fluorite-type NiSi2(110)/trigonal Mg3Nb6O11(11-20) stack; r²SCAN+rVV10 with HSE06 band edges (remark: this method failed a lab check: a barrier's change between two metals on one substrate); n-type Schottky barrier height 0.508 eV; p-type Schottky barrier height 0.673 eV
Ir(111) on Zr-ended SrZrO3(010) (orthorhombic perovskite structure); r²SCAN+rVV10 with HSE06 band edges; n-type Schottky barrier height 2.56 eV
Co(0001) on Ti-ended PbTiO3(100) (tetragonal perovskite structure); r²SCAN+rVV10 with HSE06 band edges; n-type Schottky barrier height 0.910 eV
orthorhombic V3B4(001)/rhombohedral RbLuS2(10-14) stack; r²SCAN+rVV10 with HSE06 band edges (remark: this method failed a lab check: a barrier's change between two metals on one substrate); n-type Schottky barrier height 0.743 eV; p-type Schottky barrier height 2.49 eV
fcc Pd(111)/cubic BeSe(111)A stack; r²SCAN+rVV10 with HSE06 band edges (remark: this method failed a lab check: a barrier's change between two metals on one substrate); n-type Schottky barrier height 1.99 eV; p-type Schottky barrier height 1.34 eV
monoclinic Nb2Se3(10-1)/sillenite Bi12GeO20(100) stack; r²SCAN+rVV10 with HSE06 band edges (remark: this method failed a lab check: a barrier's change between two metals on one substrate); n-type Schottky barrier height 0.813 eV; p-type Schottky barrier height 2.56 eV
orthorhombic MoP2(010)/rhombohedral BaTiF6(11-20) stack; r²SCAN+rVV10 with HSE06 band edges (remark: this method failed a lab check: a barrier's change between two metals on one substrate); n-type Schottky barrier height 0.943 eV; p-type Schottky barrier height 5.69 eV
Fm-3m Cu(110) on F-43m CdS(110); r²SCAN+rVV10 with HSE06 band edges (remark: this method failed a lab check: a barrier's change between two metals on one substrate); n-type Schottky barrier height 0.286 eV; p-type Schottky barrier height 1.82 eV; vs observed: Cu on CdS: Schottky barrier for electrons = 0.5 eV (300 K, n-type, chemically prepared surface, photoelectric)
P63/mmc Pm(0001) on I41/amd YVO4(100); r²SCAN+rVV10 with HSE06 band edges (remark: this method failed a lab check: a barrier's change between two metals on one substrate; 4f levels left out); n-type Schottky barrier height 0.278 eV; p-type Schottky barrier height 4.18 eV
TiGe2/InAlAs2(110) stack; r²SCAN with HSE06 band edges (remark: this method failed a lab check: a barrier's change between two contacts on one III–V crystal; this method failed a lab check: a barrier's change between two nitrides or other such compounds on Si or Ge); n-type Schottky barrier height 0.548 eV; p-type Schottky barrier height 0.812 eV
Hf/In2AsP(001) stack; r²SCAN with HSE06 band edges (remark: this method failed a lab check: a barrier's change between two contacts on one III–V crystal; this method failed a lab check: a barrier's change between two nitrides or other such compounds on Si or Ge); n-type Schottky barrier height -0.112 eV; p-type Schottky barrier height 0.863 eV
hexagonal C(0001)/orthorhombic PdF4(110) stack; r²SCAN+rVV10 with HSE06 band edges (remark: this method failed a lab check: a barrier's change between two metals on one substrate); n-type Schottky barrier height 0.958 eV; p-type Schottky barrier height 2.00 eV
fcc Cu(111)/rhombohedral InSe(0001) stack; r²SCAN+rVV10 with HSE06 band edges (remark: this method failed a lab check: a barrier's change between two metals on one substrate); n-type Schottky barrier height -0.102 eV; p-type Schottky barrier height 1.23 eV
Ta/CdTe(001) stack; r²SCAN with HSE06 band edges (remark: this method failed a lab check: a barrier's change between two contacts on one III–V crystal; this method failed a lab check: a barrier's change between two nitrides or other such compounds on Si or Ge); n-type Schottky barrier height 0.578 eV; p-type Schottky barrier height 0.665 eV
Mo3Si/AlP(110) stack; r²SCAN with HSE06 band edges (remark: this method failed a lab check: a barrier's change between two contacts on one III–V crystal; this method failed a lab check: a barrier's change between two nitrides or other such compounds on Si or Ge); n-type Schottky barrier height 0.641 eV; p-type Schottky barrier height 1.62 eV
hexagonal Nb2AlC(0001)/trigonal GaPO4(0001) stack; r²SCAN+rVV10 with HSE06 band edges (remark: this method failed a lab check: a barrier's change between two metals on one substrate); n-type Schottky barrier height 1.50 eV; p-type Schottky barrier height 5.21 eV
tetragonal FeNi(100)/tetragonal CdSnAs2(110) stack; r²SCAN+rVV10 with HSE06 band edges (remark: this method failed a lab check: a barrier's change between two metals on one substrate); n-type Schottky barrier height -0.336 eV; p-type Schottky barrier height 0.528 eV
tetragonal Mn2Au(001)/cubic SrO(100) stack; r²SCAN+rVV10 with HSE06 band edges (remark: this method failed a lab check: a barrier's change between two metals on one substrate); n-type Schottky barrier height 2.58 eV; p-type Schottky barrier height 2.20 eV
P6/mmm TaB2(0001) on R-3m Ba3P2O8(0001); r²SCAN+rVV10 with HSE06 band edges (remark: this method failed a lab check: a barrier's change between two metals on one substrate); n-type Schottky barrier height 6.19 eV; p-type Schottky barrier height 0.871 eV
Fm-3m Ag(110) on Fd-3m ZnAl2O4(110); r²SCAN+rVV10 with HSE06 band edges (remark: this method failed a lab check: a barrier's change between two metals on one substrate); n-type Schottky barrier height 2.02 eV; p-type Schottky barrier height 4.01 eV
MoSSe monolayer (S side down) in contact with Ag(100); r²SCAN+rVV10 with HSE06 band edges (remark: this method failed a lab check: a barrier's change between two contacts, against spectra); n-type Schottky barrier height 0.319 eV; p-type Schottky barrier height 1.63 eV
α-Al(100)/tetragonal K2HgO2(110) stack; r²SCAN+rVV10 with HSE06 band edges (remark: this method failed a lab check: a barrier's change between two metals on one substrate); n-type Schottky barrier height 1.03 eV; p-type Schottky barrier height 2.26 eV
fcc Pd(111)/rhombohedral MoS2(0001) stack; r²SCAN+rVV10 with HSE06 band edges (remark: this method failed a lab check: a barrier's change between two metals on one substrate); n-type Schottky barrier height 0.800 eV; p-type Schottky barrier height 0.611 eV; vs observed: Pd on MoS2: Schottky barrier for electrons = 0.23 eV (3 nm thick flake, transistor transfer characteristics), Schottky barrier for holes = 0.95 eV (3 nm thick flake, FET transfer characteristics)
Ru(0001) on top of TiO2-ended SrTiO3(001) (cubic perovskite type); r²SCAN+rVV10 with HSE06 band edges; n-type Schottky barrier height 0.352 eV
tetragonal HfSiS(001)/cubic InP(110) stack; r²SCAN+rVV10 with HSE06 band edges (remark: this method failed a lab check: a barrier's change between two metals on one substrate); n-type Schottky barrier height 0.470 eV; p-type Schottky barrier height 0.912 eV
D022 NbGa3(101)/rhombohedral MgCO3(10-14) stack; r²SCAN+rVV10 with HSE06 band edges (remark: this method failed a lab check: a barrier's change between two metals on one substrate); n-type Schottky barrier height 2.38 eV; p-type Schottky barrier height 4.77 eV
GaTe monolayer in contact with Cu3Au(111); r²SCAN+rVV10 with HSE06 band edges (remark: this method failed a lab check: a barrier's change between two contacts, against spectra); n-type Schottky barrier height 0.570 eV; p-type Schottky barrier height 1.55 eV
P4/mmm TiAl(001) on P42/mnm Bi2MgO6(100), fit 3; r²SCAN+rVV10 with HSE06 band edges (remark: this method failed a lab check: a barrier's change between two metals on one substrate); n-type Schottky barrier height -1.21 eV; p-type Schottky barrier height 2.28 eV
Pnma Ir2Si(001) on I4/mcm CsN3(100); r²SCAN+rVV10 with HSE06 band edges (remark: this method failed a lab check: a barrier's change between two metals on one substrate); n-type Schottky barrier height 2.26 eV; p-type Schottky barrier height 3.14 eV
cubic LuPd(110)/C-type Lu2O3(110) stack; r²SCAN+rVV10 with HSE06 band edges (remark: this method failed a lab check: a barrier's change between two metals on one substrate); n-type Schottky barrier height 1.03 eV; p-type Schottky barrier height 4.69 eV
orthorhombic ZrPtGe(001)/wurtz-kesterite Ag2ZnSiS4(010) stack; r²SCAN+rVV10 with HSE06 band edges (remark: this method failed a lab check: a barrier's change between two metals on one substrate); n-type Schottky barrier height 1.42 eV; p-type Schottky barrier height 1.56 eV
rock-salt PaAs(100)/trigonal CaZn2As2(10-11) stack; r²SCAN+rVV10 with HSE06 band edges (remark: this method failed a lab check: a barrier's change between two metals on one substrate); n-type Schottky barrier height 0.591 eV; p-type Schottky barrier height 0.623 eV